Crystal	Case	Functional	Remark	Result
H-terminated Si(111) (apart from the reaction site)	band of the twist of SiH2 bonded to two Si (mixed with the rock of SiH3 bonded to Si; one mode per cell) at the reacting site after the step Si2H6(g) → Si2H5* + H* (at two neighbouring top atoms (bare Si and bare Si)), lateral cell size 1.2 nm²	PBEsol	not checked against measurements; the product may have lower forms; rough, from few k-points	infrared intensity (per cell, summed over both in-plane directions) 6.4 km/mol
amorphous SiO2 surface with 4.1 OH groups per nm²	band of the Si-O stretch of OH bonded to Si (mixed with the motion of the slab's own bonds; the lower in wavenumber of 2 such; 4 modes per cell) at the reacting site before the step O-H* + SiMe2(NMe2)2 → O-SiMe(NMe2)2* + CH4, lateral cell size 1.5 nm²	r2SCAN+rVV10	not checked against measurements; one small patch, and a learned potential made the glass	infrared intensity (per cell, field normal to the surface) 270 km/mol